1. rhombohedral ordered Cs$_{0.5}$Rb$_{0.5}$H (space group R-3m): RPBE computed energy gap 2.71 eV